{"compound": "CaTi2O5", "space_group": "Cmcm", "method": "TASK", "calculated offset of the lowest direct gap above the band gap from the TASK meta-GGA [eV]": 0.05}
{"compound": "Ba4Mg2B3C9O15N9", "space_group": "R3", "method": "HSE06", "volume per atom [Å³/atom]": 11.6}
{"compound": "UCoC2", "space_group": "P4/nmm", "method": "PBEsol, quasi-harmonic to first order", "α_L (directional mean, 300 K, PBEsol) [10⁻⁶/K]": 6.3, "PBEsol mean coefficient of linear thermal expansion (CLTE) between 300 and 1000 K [10⁻⁶/K]": 7.6, "Grüneisen γ (PBEsol, 300 K)": 1.68, "(∂P/∂T)_V at 300 K from PBEsol [MPa/K]": 5.16}
{"compound": "FeSbO3", "space_group": "Cm", "method": "r²SCAN+U", "maximum on-site magnetic moment [Bohr magnetons]": 3.80, "μ_0M [T]": 0.00, "magnetic energy difference ΔE = E_other − E_FM (lowest-energy other order) [meV per magnetic atom]": -144}
{"compound": "YIn2N3", "space_group": "Cmc21", "method": "G0W0 with spin-orbit coupling", "calculated electronic band gap [eV]": 2.23}
{"compound": "ScMgRhSn", "space_group": "F-43m", "system": "gap: HSE06, wavelength: 365, period: 100, width: 35, height: 150", "method": "r²SCAN with the gap of HSE06, with independent particles", "optical constant n of the film at a wavelength of 365 nm": 4.09, "extinction coefficient κ of the film at a wavelength of 365 nm": 2.43}
{"compound": "FeO2", "space_group": "I-42d", "method": "r²SCAN+U", "B_0 [GPa]": 21}
{"compound": "InSbSi2Se6", "space_group": "P-31c", "method": "r²SCAN+rVV10, an upper bound", "E_nonpolar − E_polar [meV per atom]": 0.0, "polarisation switching energy barrier E_b [meV per atom]": 0.0}
{"compound": "B2 PdCu", "space_group": "Pm-3m", "system": "(211) surface", "method": "r2SCAN", "electron work function [eV]": 4.78}
{"compound": "FeNiAs6", "space_group": "Pn-3", "system": "(210) facet, no spin", "method": "r2SCAN", "surface energy γ [J/m²]": 1.23}
{"compound": "Hf2Co2SnBi", "space_group": "P-4m2", "method": "r2SCAN", "magnetization M [μ_B/atom]": 0.00}
{"compound": "Ag3SnGe3SiP6", "space_group": "Cm", "method": "r²SCAN+rVV10", "heat of formation [eV/atom]": -0.10}
{"compound": "sulvanite Cu3VS4", "space_group": "P-43m", "system": "(311) surface", "method": "r²SCAN+rVV10", "remark": "may be polar", "surface energy γ [J/m²]": 0.84}
{"compound": "CuAgAsP3", "space_group": "P21/c", "method": "strained cells' levels (r²SCAN, without spin-orbit coupling)", "hole deformation potential [eV]": 2.7}
{"compound": "MgWOF5", "space_group": "P4", "method": "r²SCAN+U", "mass density [g/cm^3]": 4.62, "signed distance to the hull of all other phases (positive above) [meV per atom]": 23}
{"compound": "CaTiO3", "space_group": "Pca21", "method": "r2SCAN", "calculated E_g (direct) [eV]": 3.04, "measured": "CaTiO3 (orthorhombic perovskite, Pnma): smallest direct gap 3.5 eV (Gamma-Gamma, approximate)"}
{"compound": "trirutile Ta2VO6", "method": "HSEsol", "ε_inf": 5.83, "lowest optical phonon frequency ω_opt(Γ) [cm⁻¹]": 47, "ω_max(Γ) with LO–TO splitting [cm⁻¹]": 880, "maximum principal-axis Born charge Z* for Ta [e]": 8.67, "refractive index for light polarised along the slowest principal axis": 2.58}
{"compound": "CaHfTeO6", "space_group": "P312", "system": "wavelength: 193, thickness: 2000, diameter: 80, bias: 5, gap: HSE06, bands: semilocal", "method": "HSE06, with r²SCAN's spin-orbit correction", "calculated photodiode E_g [eV]": 4.63}
{"compound": "ordered Ga0.2Al0.8As", "space_group": "Cmc21", "system": "temperature: 300", "method": "r²SCAN+rVV10", "phonon thermal conductivity κ_ph in the direction where it is highest, from the Boltzmann equation with r2SCAN at 300 K [W/m·K]": 42.67, "κ_L (avg., isotopically pure, 300 K, r2SCAN-BTE) [W/m·K]": 39.01, "Γ_4ph/Γ_total of heat-carrying phonons at 300 K (r2SCAN, BTE) [%]": 11.0, "phonon mean free path at 50% cumulative lattice thermal conductivity at 300 K (BTE, r2SCAN) [nm]": 392.7, "lattice thermal conductivity along the a axis at 300 K from the Boltzmann transport equation with r2SCAN [W/m·K]": 33.26, "r2SCAN lattice thermal conductivity κ_L in the b direction at 300 K from the phonon Boltzmann equation [W/m·K]": 40.15}
{"compound": "Hf4Be2GeSiTe2", "space_group": "Imm2", "method": "r²SCAN+rVV10, harmonic", "lowest r2SCAN vibrational frequency among modes that double the unit cell (negative for an imaginary mode) [cm⁻¹]": 12, "max. phonon frequency at q = 0 (r2SCAN, without NAC) [cm⁻¹]": 620, "softest optical mode frequency at the Γ point (r2SCAN, negative for an unstable mode) [cm⁻¹]": 40, "mean vibrational frequency from the r²SCAN functional [cm⁻¹]": 236, "r2SCAN ZPE [meV per atom]": 43.8, "upper edge divided by lower edge of the lowest-frequency gap in the r2SCAN phonon spectrum (set to 1 without a gap)": 1.3}
{"compound": "GaCrVO4Cl", "space_group": "C2/m", "method": "r²SCAN+U", "shear modulus [GPa]": 50, "elastic modulus [GPa]": 127}
{"compound": "ReRu2GaGe4", "space_group": "P-4n2", "system": "temperature: 300", "method": "r2SCAN", "κ_L along c at 300 K (r2SCAN-BTE) [W/m·K]": 1.55}
{"compound": "Cd3Ni2InO6", "space_group": "C2/m", "method": "r2SCAN", "mass density [g/cm^3]": 7.81, "signed distance to the hull of all other phases (positive above) [meV per atom]": 137, "cohesive energy (E_coh) [eV/atom]": 3.84, "electronic density of states at the Fermi level N(E_F) [per eV per atom]": 0.15}
{"compound": "ThAsS", "space_group": "P4/nmm", "method": "r²SCAN+rVV10", "volume per atom [Å³/atom]": 22.3}